With PET-OMat-S (machine-learned potential), we obtain for ordered CoGe₀.₂₅Si₀.₇₅ (space group Pm) (remark: without LO-TO splitting) an ω_max(Γ) of 401 cm-1.
With SevenNet-l3i5 (machine-learned potential), we obtain for PbGe₅ (space group P2₁) ((001)-plane biaxial strain: +2%) a volume of 24.2 Å³ per atom.